According to r2SCAN+rVV10, HfRe2S3Se2Te (Cm) (-2.4% biaxial strain in the (001) plane, other dimensions held) (remark: doubtful) has a me* of 1.30 m_0.

At the BEEF-vdW level, tetragonal CoNaC₄O₄ (I-4m2) shows a calculated Eg of 3.4 eV.

According to HSE, tetragonal MnBeO₂ (I-42d) (remark: not the ground state) has a calculated Eg of 2.9 eV.

At the r²SCAN level, AlIn2Ga2N5 (Immm) shows a calculated direct band gap of 1.579 eV.

At the GGA-PBEsol level, tetragonal CrN (I4/mmm) shows a density of states N(E) averaged over approximately EF ± 0.4 eV of 0.797 states/eV per atom and a largest on-site spin moment of 2.132 μ_B. Measurements on CrN (orthorhombic, Pnma) find an ordered moment of 2.4 μB (for Cr).

According to PET-OMat-S (machine-learned potential), tetragonal CuIrCoTi (P4₂22) (remark: without LO-TO splitting) has a highest optical phonon frequency at Γ of 338 cm-1.

According to rSCAN, orthorhombic NbScF₈ (Amm2) has a calculated Eg of 4.6 eV.

According to r2SCAN+D3(BJ), orthorhombic TaSe₂ (Fmm2) has a density of states N(E) averaged over approximately EF ± 0.2 eV of 0.769 states/eV per atom and a Fermi velocity averaged over the Fermi surface of 2.724 10⁵ m/s.

At the GGA-PBEsol level, orthorhombic Cu₃AuLi₄ (Pmm2) shows a calculated Eg of 0.0 eV.

At the GGA-PBEsol level, Cs2NaNF6 (Fm-3m) (at 6 GPa) shows a mean atomic volume of 14 Å³/atom.

At the r2SCAN-L level, tetragonal La₂Mg₂Sb₂P (I4/mmm) shows a density of states N(E) averaged over approximately EF ± 0.2 eV of 0.376 states/eV per atom.

According to HLE16, rhombohedral Sc₂CdS₄ (R-3m) has a hole effective mass (harmonic mean over directions) of 1.293 m_0.